When CsIF in No. 139 is calculated with LDA (remark: doubtful: it includes the strain energy of another functional's geometry), the formation energy is -2.07 eV per atom.

We ran PET-MAD-S 1.6 (machine-learned potential) on Hf<sub>2</sub>AgGa in No. 225 and found that its formation energy is -0.13 eV per atom.

We ran BEEF-vdW on Ge2Te3 in P-31m and found that its formation energy is -0.03 eV per atom.

When La<sub>4</sub>TeSe<sub>3</sub>Cl<sub>4</sub> in No. 42 is calculated with rVV10, the formation energy is -2.17 eV per atom.

We ran rVV10 on AgCuCl<sub>6</sub> in No. 148 (remark: doubtful: it includes the strain energy of another functional's geometry) and found that its formation energy is -0.39 eV per atom.

We ran r2SCAN on MgZr<sub>3</sub> in No. 59 and found that its formation energy is 0.04 eV per atom.

When ZnTlF<sub>6</sub> in No. 2 is calculated with rVV10 (remark: doubtful: it relaxed to a cell whose proportions differ from the given one's by over 8%), the formation energy is -1.79 eV per atom.

We ran HSE06 on NbSi<sub>3</sub>CGe<sub>3</sub> in No. 160 and found that its formation energy is 0.24 eV per atom.

When Y4Rh4PbSi3 in I4mm is calculated with PBEsol, the formation energy is -0.90 eV per atom.

We ran rMS-RPBEl on WZrSi<sub>2</sub> in No. 44 and found that its formation energy is -0.18 eV per atom.

We ran optB86b-vdW on AgTl<sub>4</sub>AlSe<sub>8</sub> in No. 111 and found that its formation energy is -0.24 eV per atom.

When TiV<sub>2</sub>Ru in No. 216 is calculated with r2SCAN, the formation energy is -0.31 eV per atom.